First-principles data

r2SCAN predicts that a Zn atom (bonded to 4 O; to 5 O without the defect; 3.60 Å from the defect) at interstitial H (charge -1; as a hydroxyl; nearest metals Ga at 2.4 Å, In at 2.6 Å, Ga at 2.7 Å, Ga at 2.9 Å and Zn at 3.1 Å) in InGaZnO4 (amorphous, quench rate = 3 K/ps) (remark: not checked against measurements; a learned potential made the glass; metals trap two of the electrons, and in HSE06 such forms are almost never as stable as charge +1; without the cell's charged background, about 0.2 eV higher per unit of positive charge; with the core hole its sign may differ) has a Zn 1s binding energy shift in the initial-state approximation, relative to the Zn mean in the pristine film of 0.34 eV and an initial-state contribution to the Zn 1s binding energy shift, referenced to the same atom with no defect present of 0.43 eV. r2SCAN gives a Zn atom (bonded to 4 O; 2.43 Å from the defect) at interstitial H (charge -1; as a hydroxyl; nearest metals Zn at 2.2 Å, Zn at 2.4 Å, In at 2.6 Å, In at 2.6 Å and In at 2.7 Å) in amorphous indium zinc oxide with an atomic In:Zn ratio of 1:1 (remark: not checked against measurements; a learned potential made the glass; metals trap two of the electrons, and in HSE06 such forms are almost never as stable as charge +1; includes a lasting rearrangement of the glass; without the cell's charged background, about 0.2 eV higher per unit of positive charge; with the core hole its sign may differ) a Zn 1s binding energy shift in the initial-state approximation, relative to the Zn mean in the pristine film of -0.11 eV and an initial-state contribution to the Zn 1s binding energy shift, referenced to the same atom with no defect present of 0.14 eV. r2SCAN predicts that a Zn atom (bonded to 5 O; 3.43 Å from the defect) at interstitial H (charge +1; as a hydroxyl; nearest metals Ga at 2.4 Å, In at 2.4 Å, Zn at 2.5 Å, Ga at 2.6 Å and Ga at 2.9 Å) in amorphous In-Ga-Zn oxide (In:Ga:Zn = 2:3:1) (remark: not checked against measurements; a learned potential made the glass; without the cell's charged background, about 0.2 eV higher per unit of positive charge; with the core hole its sign may differ) has a Zn 1s binding energy shift in the initial-state approximation, relative to the Zn mean in the pristine film of 0.62 eV and an initial-state contribution to the Zn 1s binding energy shift, referenced to the same atom with no defect present of 0.03 eV. r2SCAN gives a Zn atom (bonded to 4 O; to 3 O without the defect; 3.89 Å from the defect) at an O vacancy holding two H (charge +2; as one H on metal and a hydroxyl; the missing O was bonded to 2 In and 2 Zn; nearest metals Zn at 1.8 Å, Zn at 2.3 Å, In at 2.5 Å, In at 2.6 Å and Zn at 2.8 Å) in amorphous indium zinc oxide with an atomic In:Zn ratio of 1:3 (remark: not checked against measurements; a learned potential made the glass; without the cell's charged background, about 0.2 eV higher per unit of positive charge; with the core hole its sign may differ) a Zn 1s binding energy shift in the initial-state approximation, relative to the Zn mean in the pristine film of 0.60 eV and an initial-state contribution to the Zn 1s binding energy shift, referenced to the same atom with no defect present of -0.04 eV. r2SCAN gives a Zn atom (bonded to 4 O; 3.57 Å from the defect) at an O vacancy holding one H (charge +1; as H on metal; the missing O was bonded to 3 In and 1 Ga; nearest metals In at 2.0 Å, In at 2.2 Å, In at 2.3 Å, Ga at 2.8 Å and Zn at 3.2 Å) in amorphous indium gallium zinc oxide with an atomic ratio of In:Ga:Zn = 3:1:2 (remark: not checked against measurements; a learned potential made the glass; without the cell's charged background, about 0.2 eV higher per unit of positive charge; with the core hole its sign may differ) a Zn 1s binding energy shift in the initial-state approximation, relative to the Zn mean in the pristine film of 0.41 eV and an initial-state contribution to the Zn 1s binding energy shift, referenced to the same atom with no defect present of -0.01 eV. r2SCAN gives a Zn atom (bonded to 4 O; 2.50 Å from the defect) at interstitial H (charge -1; as a hydroxyl; nearest metals Zn at 2.5 Å, Zn at 2.6 Å, Zn at 2.7 Å, Zn at 3.0 Å and Zn at 3.0 Å) in amorphous gallium zinc oxide with an atomic Ga:Zn ratio of 1:5 (remark: not checked against measurements; a learned potential made the glass; it may ionize in a larger cell; metals trap two of the electrons, and in HSE06 such forms are almost never as stable as charge +1; without the cell's charged background, about 0.2 eV higher per unit of positive charge; with the core hole its sign may differ) a Zn 1s binding energy shift in the initial-state approximation, relative to the Zn mean in the pristine film of 0.25 eV and an initial-state contribution to the Zn 1s binding energy shift, referenced to the same atom with no defect present of 0.12 eV. r2SCAN gives a Zn atom (bonded to 4 O; 3.39 Å from the defect) at an O vacancy holding one H (charge -1; as H on metal; the missing O was bonded to 2 In and 1 Ga; nearest metals In at 1.4 Å, In at 1.8 Å, Ga at 2.3 Å, Zn at 3.4 Å and Zn at 3.4 Å) in amorphous indium gallium zinc oxide with an atomic ratio of In:Ga:Zn = 1:3:2 (remark: not checked against measurements; a learned potential made the glass; metals trap two of the electrons, and in HSE06 such forms are almost never as stable as charge +1; without the cell's charged background, about 0.2 eV higher per unit of positive charge; with the core hole its sign may differ) a Zn 1s binding energy shift in the initial-state approximation, relative to the Zn mean in the pristine film of -0.17 eV and an initial-state contribution to the Zn 1s binding energy shift, referenced to the same atom with no defect present of -0.14 eV. r2SCAN gives a Zn atom (bonded to 4 O; 3.18 Å from the defect) at interstitial H (charge -1; as H on metal; nearest metals Zn at 1.7 Å, Zn at 1.8 Å, Zn at 2.7 Å, Zn at 3.1 Å and Zn at 3.2 Å) in amorphous indium gallium zinc oxide with an atomic ratio of In:Ga:Zn = 5:1:6 (remark: not checked against measurements; a learned potential made the glass; usually not the lowest form at this charge; without the cell's charged background, about 0.2 eV higher per unit of positive charge; with the core hole its sign may differ) a Zn 1s binding energy shift in the initial-state approximation, relative to the Zn mean in the pristine film of 0.13 eV and an initial-state contribution to the Zn 1s binding energy shift, referenced to the same atom with no defect present of -0.05 eV.